{"formula": "cubic Fe5Al3", "sg": "#229", "case": "(001) plane strained biaxially by +2%, remaining dimensions unchanged", "xc": "LDA", "density of states within about 0.2 eV of the Fermi level [states/eV per atom]": 0.981, "spin polarisation near the Fermi level [%]": -41.01, "largest spin moment on one atom [μB]": 2.125, "magnetocrystalline anisotropy (positive for an easy axis) [meV/atom]": 0.009, "magnetocrystalline anisotropy per volume (positive for an easy axis) [MJ/m³]": 0.122, "orbital moment of the most magnetic element [μB]": 0.033}
{"formula": "tetragonal Yb2NiPdSb2", "sg": "#115", "case": "in the Yb2PdPtSb2 lattice", "xc": "HSE", "density of states within about 0.2 eV of the Fermi level [states/eV per atom]": 0.437, "spin polarisation near the Fermi level [%]": 9.03, "largest spin moment on one atom [μB]": 0.935}
{"formula": "cubic Co3Ga", "sg": "#225", "xc": "LDA", "density of states within about 0.2 eV of the Fermi level [states/eV per atom]": 1.420, "mean Fermi velocity [10⁵ m/s]": 1.814, "spin polarisation near the Fermi level [%]": -65.80, "largest spin moment on one atom [μB]": 1.506}
{"formula": "tetragonal Ag2ZnGeTe4", "sg": "#121", "xc": "GGA-PBEsol", "density of states within about 0.2 eV of the Fermi level [states/eV per atom]": 0.139}
{"formula": "ScRu2", "sg": "Fd-3m", "xc": "HISS", "density of states within about 0.2 eV of the Fermi level [states/eV per atom]": 0.457, "shear modulus (Hill average) [GPa]": 48.53, "Young's modulus (Hill average) [GPa]": 135.5, "elastic constant C11 [GPa]": 263.2, "elastic constant C12 [GPa]": 192.9, "elastic constant C44 [GPa]": 60.22}
{"formula": "tetragonal HfCr2In", "sg": "#123", "xc": "SCAN", "remark": "not the ground state; doubtful", "density of states within about 0.2 eV of the Fermi level [states/eV per atom]": 0.524, "mean Fermi velocity [10⁵ m/s]": 2.906, "spin polarisation near the Fermi level [%]": -86.79}
{"formula": "monoclinic WMo3", "sg": "#10", "case": "-0.75% strain applied along the [001] axis", "xc": "WC", "density of states within about 0.2 eV of the Fermi level [states/eV per atom]": 0.592, "mean Fermi velocity [10⁵ m/s]": 7.062}
{"formula": "monoclinic Cu5Ge", "sg": "#12", "xc": "MS0", "density of states within about 0.2 eV of the Fermi level [states/eV per atom]": 0.294}
{"formula": "cubic IrSn2", "sg": "#225", "case": "+1.6% (001) biaxial strain", "xc": "HLE17", "density of states within about 0.2 eV of the Fermi level [states/eV per atom]": 0.411, "mean Fermi velocity [10⁵ m/s]": 7.866}
{"formula": "tetragonal CoPtPd2", "sg": "#119", "xc": "r²SCAN", "remark": "doubtful", "density of states within about 0.2 eV of the Fermi level [states/eV per atom]": 1.052, "mean Fermi velocity [10⁵ m/s]": 2.814}
{"formula": "La2Mo2C3", "sg": "C2/m", "case": "on the lattice of Y2Mo2C3", "xc": "GGA-PBEsol", "density of states within about 0.2 eV of the Fermi level [states/eV per atom]": 0.462}
{"formula": "trigonal Sn4GeSi3", "sg": "#156", "xc": "rSCAN", "density of states within about 0.2 eV of the Fermi level [states/eV per atom]": 0.224}
{"formula": "tetragonal ZrTaNi2Si4", "sg": "#99", "xc": "revTPSS", "density of states within about 0.2 eV of the Fermi level [states/eV per atom]": 0.570, "spin polarisation near the Fermi level [%]": -3.79, "largest spin moment on one atom [μB]": 0.286}
{"formula": "tetragonal Co4Fe3Ni", "sg": "#115", "xc": "r²SCAN", "density of states within about 0.2 eV of the Fermi level [states/eV per atom]": 0.596, "spin polarisation near the Fermi level [%]": -50.60, "largest spin moment on one atom [μB]": 2.998, "orbital moment of the most magnetic element [μB]": 0.052}
{"formula": "CoPd5", "sg": "Cmmm", "case": "at 7.5 GPa", "xc": "optB88-vdW+SOC", "density of states within about 0.2 eV of the Fermi level [states/eV per atom]": 1.410, "largest spin moment on one atom [μB]": 2.042, "largest orbital moment on one atom, in size [μB]": 0.122}
{"formula": "monoclinic MoNbCN", "sg": "#12", "xc": "LDA", "density of states within about 0.2 eV of the Fermi level [states/eV per atom]": 0.482}
{"formula": "tetragonal Hf4PtPd", "sg": "#123", "case": "-0.75% (001) biaxial strain", "xc": "r²SCAN", "density of states within about 0.2 eV of the Fermi level [states/eV per atom]": 0.544, "energy relative to the unstrained cell [meV/atom]": 1.243, "mean in-plane stress, positive in tension [GPa]": -1.355}
{"formula": "monoclinic Pt2TaS6", "sg": "#12", "xc": "r²SCAN+rVV10", "density of states within about 0.2 eV of the Fermi level [states/eV per atom]": 0.546}
{"formula": "orthorhombic Sc2AgLi", "sg": "#63", "xc": "WC", "density of states within about 0.2 eV of the Fermi level [states/eV per atom]": 1.109}
{"formula": "rhombohedral MoZrNbN2", "sg": "#160", "xc": "GGA-PBEsol", "density of states within about 0.2 eV of the Fermi level [states/eV per atom]": 0.408}
{"formula": "orthorhombic Ti2Pt3Ni3", "sg": "#47", "xc": "LDA", "remark": "doubtful: the average over energy may be far from the value at the Fermi level itself, and can even change the other way", "density of states within about 0.2 eV of the Fermi level [states/eV per atom]": 0.349}
{"formula": "tetragonal Cd5Sn3", "sg": "#123", "xc": "HSE", "density of states within about 0.2 eV of the Fermi level [states/eV per atom]": 0.352}
{"formula": "rhombohedral Sc2Rh4ZnAl", "sg": "#166", "xc": "MS-B86bl", "density of states within about 0.2 eV of the Fermi level [states/eV per atom]": 0.325}
{"formula": "rhombohedral Ti6CSb", "sg": "#148", "xc": "r²SCAN", "density of states within about 0.2 eV of the Fermi level [states/eV per atom]": 0.579}
{"formula": "NbTa2Ge2Si4", "sg": "Fmm2", "xc": "r²SCAN", "density of states within about 0.2 eV of the Fermi level [states/eV per atom]": 0.282, "shear modulus (Hill average) [GPa]": 142.5, "Young's modulus (Hill average) [GPa]": 336.8, "Poisson's ratio (Hill average)": 0.182, "longitudinal speed of sound in a polycrystal [km/s]": 6.487, "transverse speed of sound in a polycrystal [km/s]": 4.045}
{"formula": "CaPdSi3", "sg": "Cmmm", "xc": "optB86b-vdW", "density of states within about 0.2 eV of the Fermi level [states/eV per atom]": 0.325}
{"formula": "tetragonal MnOsSe2", "sg": "#115", "xc": "LDA", "density of states within about 0.2 eV of the Fermi level [states/eV per atom]": 0.591, "mean Fermi velocity [10⁵ m/s]": 2.950, "spin polarisation near the Fermi level [%]": -30.96, "largest spin moment on one atom [μB]": 1.959, "magnetocrystalline anisotropy (positive for an easy axis) [meV/atom]": -0.626, "magnetocrystalline anisotropy per volume (positive for an easy axis) [MJ/m³]": -5.318}
{"formula": "orthorhombic CrIr3Ru2", "sg": "#38", "case": "-0.5% strain applied along the [010] axis", "xc": "r²SCAN", "density of states within about 0.2 eV of the Fermi level [states/eV per atom]": 0.740, "energy relative to the unstrained cell [meV/atom]": 0.667, "uniaxial stress, positive in tension [GPa]": -2.915}
{"formula": "orthorhombic V3PtB4", "sg": "#47", "xc": "SOGGA", "density of states within about 0.2 eV of the Fermi level [states/eV per atom]": 0.801}
{"formula": "trigonal Zr2N2Te", "sg": "#164", "case": "+0.75% strain applied along the [11-20] axis", "xc": "r²SCAN", "density of states within about 0.2 eV of the Fermi level [states/eV per atom]": 0.107, "energy relative to the unstrained cell [meV/atom]": 0.486, "uniaxial stress, positive in tension [GPa]": 1.317}
{"formula": "tetragonal TiNbPd8", "sg": "#83", "xc": "HSE", "density of states within about 0.2 eV of the Fermi level [states/eV per atom]": 0.624}
{"formula": "cubic CoAl", "sg": "#198", "case": "in the PtAl lattice", "xc": "r²SCAN", "density of states within about 0.2 eV of the Fermi level [states/eV per atom]": 0.908, "spin polarisation near the Fermi level [%]": -72.84, "largest spin moment on one atom [μB]": 1.302}